First-principles data

- BiCaMn$_2$Sb [P3m1], -0.8% uniaxial strain along [11-20]: LDA (remark: doubtful) N(E) within ~0.2 eV of E$_F$ 0.515 states/eV per atom
- WC-type NbN [P-6m2], +0.75% biaxial strain in the (11-20) plane: revPBE+SOC N(E) within ~0.2 eV of E$_F$ 0.106 states/eV per atom
- CuW [P4/nmm]: GGA-PBE N(E) within ~0.2 eV of E$_F$ 0.527 states/eV per atom, average Fermi velocity 4.002 10⁵ m/s
- Bi$_2$Pt$_2$SrZr [R3m], +1.5% biaxial strain in the (0001) plane: GGA-PBEsol N(E) within ~0.2 eV of E$_F$ 0.111 states/eV per atom, strain energy 4.936 meV/atom, mean biaxial stress (tension positive) 2.143 GPa
- R8 Ge: vdW-DF-cx N(E) within ~0.2 eV of E$_F$ 0.119 states/eV per atom
- FeNi$_2$ [I4/mmm]: LAK N(E) within ~0.2 eV of E$_F$ 0.570 states/eV per atom, average Fermi velocity 5.147 10⁵ m/s, spin polarization near E$_F$ -58.39 %, largest on-site spin moment 2.955 Bohr magnetons
- CGe$_3$PbSi$_3$ [R3m]: GFN1-xTB (tight binding) N(E) within ~0.2 eV of E$_F$ 0.223 states/eV per atom
- CaCu5-type SrCu5 [P6/mmm], +4.5% biaxial strain in the (0001) plane: r²SCAN N(E) within ~0.2 eV of E$_F$ 0.401 states/eV per atom, strain energy 22.57 meV/atom, mean biaxial stress (tension positive) 4.960 GPa
- antiperovskite AlMn$_3$N: GGA-PBE N(E) within ~0.2 eV of E$_F$ 0.631 states/eV per atom, spin polarization near E$_F$ -25.25 %, largest on-site spin moment 1.008 Bohr magnetons
- hcp Cu, +1.5% biaxial strain in the (10-10) plane: GGA-PBEsol N(E) within ~0.2 eV of E$_F$ 0.328 states/eV per atom, average Fermi velocity 9.683 10⁵ m/s, strain energy 3.515 meV/atom, mean biaxial stress (tension positive) 3.355 GPa
- CoNiSn$_2$ [Pnnm]: r2SCAN+rVV10 N(E) within ~0.2 eV of E$_F$ 0.538 states/eV per atom
- Ag [Fm-3m]: rSCAN (remark: doubtful) N(E) within ~0.2 eV of E$_F$ 0.257 states/eV per atom
- Se$_4$TaW [P$\bar{6}$m2], +1.5% biaxial strain in the (0001) plane: r²SCAN N(E) within ~0.2 eV of E$_F$ 0.413 states/eV per atom
- Fe$_2$MnNi$_5$ [C222]: LDA N(E) within ~0.2 eV of E$_F$ 1.100 states/eV per atom, spin polarization near E$_F$ -20.91 %, largest on-site spin moment 2.588 Bohr magnetons
- Ga$_2$Ge$_2$Te$_5$ [P$\bar{3}$m1], +1.6% biaxial strain in the (0001) plane: LDA (remark: doubtful) N(E) within ~0.2 eV of E$_F$ 0.402 states/eV per atom
- C$_5$Ti$_4$W [R$\bar{3}$m], +2% uniaxial strain along [0001]: GGA-PBEsol N(E) within ~0.2 eV of E$_F$ 0.225 states/eV per atom, strain energy 5.555 meV/atom, stress along the uniaxial loading direction (positive for tension) 9.173 GPa
- TaReS2Te2 [P3m1]: rev-vdW-DF2 N(E) within ~0.2 eV of E$_F$ 0.901 states/eV per atom
- Se$_6$SnWZr [P3m1], at 4 GPa: PBE+rVV10L N(E) within ~0.2 eV of E$_F$ 0.242 states/eV per atom
- ordered Hf$_{1.5}$Zr$_{0.5}$N [Amm2], at 15 GPa: PW91 N(E) within ~0.2 eV of E$_F$ 0.435 states/eV per atom
- B2 TiPd [Pm-3m]: WC N(E) within ~0.2 eV of E$_F$ 1.562 states/eV per atom, average Fermi velocity 3.556 10⁵ m/s
- NbO$_4$V [Cmmm], +1% biaxial strain in the (001) plane: WC N(E) within ~0.2 eV of E$_F$ 0.515 states/eV per atom, spin polarization near E$_F$ 81.04 %, largest on-site spin moment 1.362 Bohr magnetons
- CoGe$_2$Pt$_3$Si$_2$ [Pm]: SCAN N(E) within ~0.2 eV of E$_F$ 0.272 states/eV per atom
- NiSi$_2$ [Fm$\bar{3}$m], +3.6% uniaxial strain along [001], other dimensions held: GGA-PBEsol N(E) within ~0.2 eV of E$_F$ 0.304 states/eV per atom, average Fermi velocity 6.831 10⁵ m/s, strain energy 9.760 meV/atom, stress along the uniaxial loading direction (positive for tension) 6.588 GPa
- ordered Pd$_2$Ge$_{0.5}$Si$_{0.5}$ [P$\bar{6}$m2], at 6 GPa: SCAN N(E) within ~0.2 eV of E$_F$ 0.446 states/eV per atom
- MoSi2-type CuHf$_2$, +1.6% biaxial strain in the (001) plane, other dimensions held: LDA+SOC N(E) within ~0.2 eV of E$_F$ 0.557 states/eV per atom, average Fermi velocity 3.633 10⁵ m/s
- Cu$_3$P$_4$Zn$_3$ [P$\bar{4}$3m]: GGA-PBE N(E) within ~0.2 eV of E$_F$ 0.374 states/eV per atom
- Ta3Mo3N4 [P4mm], +1% uniaxial strain along [110]: r²SCAN N(E) within ~0.2 eV of E$_F$ 0.315 states/eV per atom, strain energy 2.189 meV/atom, stress along the uniaxial loading direction (positive for tension) 5.941 GPa
- FeNi$_6$Pt [P4/mmm]: GGA-PBE N(E) within ~0.2 eV of E$_F$ 1.160 states/eV per atom, spin polarization near E$_F$ -65.57 %, largest on-site spin moment 3.004 Bohr magnetons
- RbIn3C5 [Amm2]: LDA (remark: doubtful) N(E) within ~0.2 eV of E$_F$ 0.295 states/eV per atom
- LaIrSi3 [I4mm], -2.25% biaxial strain in the (110) plane: SCAN N(E) within ~0.2 eV of E$_F$ 0.302 states/eV per atom
- CaTaB4C4 [P4/m]: GGA-PBE N(E) within ~0.2 eV of E$_F$ 0.149 states/eV per atom
- Ru3HgC [Pm-3m]: LAK N(E) within ~0.2 eV of E$_F$ 0.643 states/eV per atom, spin polarization near E$_F$ -1.92 %, largest on-site spin moment 0.977 Bohr magnetons